r²SCAN+rVV10 gives Ni(001) on La2O3(0001) (A-type sesquioxide structure) (remark: this method failed a lab check: a work of adhesion's change between two substrates) a work of separation W_sep of 1.52 J/m², a work of adhesion Wad (at most 2γ_metal) of 1.52 J/m² and a Young's contact angle of 119 °.

r²SCAN+rVV10 predicts that PtGe2(110) on top of Sr3SiO5(100) (remark: this method failed a lab check: work of separation) has a work of separation W_sep of 0.824 J/m².